Calculated properties

1. La2YSc (Cm): OFR2 DOS near EF (about ±0.4 eV) 1.452 states/eV per atom
2. tetragonal IrRuLaP₂ (I-4m2, #119): PBEsol DOS near EF (about ±0.4 eV) 0.489 states/eV per atom
3. monoclinic Ti₂ZrHfSi₈ (Pm, #6), neutral titanium vacancy defect (site 2 of 2), calculated in a cell of 24 atoms: PBEsol DOS near EF (about ±0.4 eV) 0.290 states/eV per atom
4. tetragonal Ni₂TiZrGe₄ (P4mm, #99): r2SCAN+rVV10 DOS near EF (about ±0.4 eV) 0.649 states/eV per atom
5. Sc2SbS (R-3m), O substituting for S, 1 in 7: HSE06 DOS near EF (about ±0.4 eV) 0.352 states/eV per atom
6. Au5CuBi (P4/mmm), Ni substituting for Cu, 1 in 4: r2SCAN+rVV10 DOS near EF (about ±0.4 eV) 0.392 states/eV per atom
7. hexagonal Ga₃Sc₁₀Sb₃ (P-62m, #189), neutral scandium-on-gallium antisite defect, calculated in a cell of 32 atoms: r2SCAN+SOC DOS near EF (about ±0.4 eV) 0.809 states/eV per atom
8. trigonal Pt₃Sn₂S₂Se₈ (P3m1, #156), neutral tin-on-selenium antisite defect (site 1 of 8), calculated in a cell of 45 atoms: MS1 DOS near EF (about ±0.4 eV) 0.172 states/eV per atom
9. orthorhombic InCu₂ (Cmcm, #63): r2SCAN DOS near EF (about ±0.4 eV) 0.264 states/eV per atom
10. cubic Al₂CuRh (Fm-3m, #225), lead substitutional on aluminum, 1 out of 16: MS-B86bl DOS near EF (about ±0.4 eV) 0.366 states/eV per atom
11. orthorhombic Ge₅Si₄C (Imm2, #44): GFN1-xTB (tight binding) DOS near EF (about ±0.4 eV) 0.106 states/eV per atom
12. tetragonal Ir₄ScSr₂Ge₃ (P-4m2, #115): r2SCAN+SOC DOS near EF (about ±0.4 eV) 0.445 states/eV per atom
13. Sc3O (P63/mcm), neutral Sc vacancy, 24-atom cell: r2SCAN DOS near EF (about ±0.4 eV) 1.039 states/eV per atom
14. V3C (Pmmn), neutral C vacancy, 32-atom cell: r2SCAN+D3(BJ)-ATM DOS near EF (about ±0.4 eV) 0.688 states/eV per atom
15. rhombohedral perovskite NiLaO₃: r2SCAN DOS near EF (about ±0.4 eV) 0.276 states/eV per atom
16. cubic Ni₂B (dinickel boride) (Fm-3m, #225), neutral nickel vacancy defect, calculated in a cell of 24 atoms: LDA DOS near EF (about ±0.4 eV) 0.343 states/eV per atom
17. tetragonal Hf₂Ge (I4/mcm, #140), antimony substitutional on hafnium, 1 out of 16: HSE06 DOS near EF (about ±0.4 eV) 0.300 states/eV per atom
18. rhombohedral Co₈FeHf₃ (R3m, #160): r2SCAN DOS near EF (about ±0.4 eV) 0.845 states/eV per atom, spin polarisation of the electronic states near the Fermi level -47.04 %, largest on-site spin moment 3.120 μB
19. tetragonal MnCr₅Si₂ (P-4m2, #115), neutral chromium vacancy defect (site 1 of 2), calculated in a cell of 32 atoms: PBEsol DOS near EF (about ±0.4 eV) 0.769 states/eV per atom, spin polarisation of the electronic states near the Fermi level -0.25 %, net spin magnetic moment per cell 0.348 μB, largest on-site spin moment 0.189 μB
20. tetragonal Ga₃InIr₄La₂ (P-4m2, #115): PBEsol DOS near EF (about ±0.4 eV) 0.487 states/eV per atom
21. trigonal In₃Pd₂ (P-3m1, #164), niobium substitutional on palladium, doped with 16.7% niobium: PBEsol DOS near EF (about ±0.4 eV) 0.456 states/eV per atom
22. tetragonal Zr₂Si (dizirconium silicide) (I4/mcm, #140), nickel substitutional on zirconium, 1 out of 16: r2SCAN DOS near EF (about ±0.4 eV) 0.627 states/eV per atom
23. tetragonal VK₂FCl₄ (P4/mmm, #123): PBEsol DOS near EF (about ±0.4 eV) 0.416 states/eV per atom, spin polarisation of the electronic states near the Fermi level 100 %, largest on-site spin moment 1.560 μB
24. cubic CuPt₇ (Fm-3m, #225), titanium substitutional on platinum (next to 2 Cu and 10 Pt), 1 out of 28: optB88-vdW DOS near EF (about ±0.4 eV) 1.009 states/eV per atom